Compound & Symmetry & System & Theory & Remark & Result \\
\hline
Ga4AlAs5 & Imm2 & - & GGA-PBEsol & - & longitudinal wave velocity of the polycrystalline aggregate 5.039 km s⁻¹; aggregate shear-wave velocity V$_{S}$ 2.918 km s⁻¹; Debye temperature (elastic) 340.5 K \\
ordered Ba$_{0.5}$Sr$_{0.5}$PdGaSn$_{2}$ & #38 & - & GGA-PBEsol & - & B$_{0}$ 65 GPa \\
CuGaSn & #129 & - & SOGGA & - & out-of-plane (c-axis) ρλ product 11.46 10⁻¹⁶ Ω m² \\
Ti$_{2}$VNi & #123 & - & OFR2 & - & E$_{form}$ -0.2 eV/atom \\
LaLuV$_{2}$O$_{8}$ & #119 & (001)-plane biaxial strain: +1% & DD-r²SCANH & - & theoretical energy gap 5.6 eV \\
HfAu$_{2}$In & #123 & - & SevenNet-l3i5 (machine-learned potential) & doubtful: it relaxed to a cell whose proportions differ from the given one's by over 8% & E$_{form}$ -0.4 eV/atom \\
AuInGa$_{2}$ & #123 & - & HSE06 & - & theoretical energy gap 0.0 eV \\
ordered Sn$_{0.6}$Si$_{0.4}$ & #166 & - & r²SCAN+SOC & - & E$_{form}$ 0.1 eV/atom \\